According to PET-MAD-S 1.6 (machine-learned potential), Cu2NiO3 [P4_2/mmc, no. 131] has a Hill-averaged shear modulus G_H of 34.68 GPa, a Hill-averaged Young's modulus of 97.40 GPa, an elastic stiffness coefficient c11 of 242.8 GPa, an elastic stiffness coefficient c12 of 78.70 GPa, an elastic stiffness coefficient c13 of 140.6 GPa and an elastic stiffness coefficient c33 of 410.5 GPa.
At the GGA-PBEsol level, InAlB2N4 [P3m1, no. 156] shows a Hill-averaged shear modulus G_H of 75.03 GPa, a Hill-averaged Young's modulus of 201.7 GPa, an elastic stiffness coefficient c11 of 282.7 GPa, an elastic stiffness coefficient c12 of 187.5 GPa and an elastic stiffness coefficient c13 of 110.2 GPa.
According to MACE-MPA-0 (machine-learned potential), MoRe6Co [P-6m2, no. 187] has a Hill-averaged shear modulus G_H of 96.27 GPa, a Hill-averaged Young's modulus of 261.7 GPa, an elastic stiffness coefficient c11 of 441.9 GPa, an elastic stiffness coefficient c12 of 225.5 GPa, an elastic stiffness coefficient c13 of 226.5 GPa and an elastic stiffness coefficient c33 of 570.3 GPa.
According to SevenNet-0 (machine-learned potential), Au2ScGaS4 [P-3m1, no. 164] has a Hill-averaged shear modulus G_H of 18.75 GPa, a Hill-averaged Young's modulus of 50.44 GPa, an elastic stiffness coefficient c11 of 61.88 GPa, an elastic stiffness coefficient c12 of 21.17 GPa, an elastic stiffness coefficient c13 of 51.58 GPa and an elastic stiffness coefficient c33 of 236.2 GPa.
According to GGA-PBE, rock-salt GeSe has a Hill-averaged shear modulus G_H of 44.37 GPa, a Hill-averaged Young's modulus of 106.3 GPa, an elastic stiffness coefficient c11 of 160.6 GPa, an elastic stiffness coefficient c12 of 7.77 GPa, an elastic stiffness coefficient c44 of 30.34 GPa and a ν (Hill average) of 0.198.
At the GGA-PBEsol level, open-framework Si (Si24) [Cmcm, no. 63] shows a Hill-averaged shear modulus G_H of 46.47 GPa, a Hill-averaged Young's modulus of 117.2 GPa, a ν (Hill average) of 0.261, an empirically estimated Vickers hardness of 7.017 GPa and a polycrystalline longitudinal elastic wave velocity v_l of 8.152 km/s. When Si (Fd-3m) is measured, the shear modulus is 64 GPa (300 K), the Young's modulus is 162 GPa and the longitudinal speed of sound is 9.1 km/s. When Si (cubic, Fd-3m) is measured, the Poisson's ratio is 0.28. When Si (diamond, Fd-3m) is measured, the Knoop hardness is 1150 kgf/mm² (300 K).
At the GFN1-xTB (tight binding) level, LiPd7 [Fm-3m, no. 225] shows a Hill-averaged shear modulus G_H of 18.94 GPa, a Hill-averaged Young's modulus of 54.13 GPa, an elastic stiffness coefficient c11 of 145.5 GPa, an elastic stiffness coefficient c12 of 118.5 GPa, an elastic stiffness coefficient c44 of 23.75 GPa and a ν (Hill average) of 0.429.
According to PET-MAD-S 1.6 (machine-learned potential), Ga2TeS [R-3m, no. 166] has a Hill-averaged shear modulus G_H of 22.27 GPa, a Hill-averaged Young's modulus of 59.24 GPa, an elastic stiffness coefficient c11 of 89.57 GPa, an elastic stiffness coefficient c12 of 45.57 GPa, an elastic stiffness coefficient c13 of 39.81 GPa and an elastic stiffness coefficient c33 of 93.21 GPa.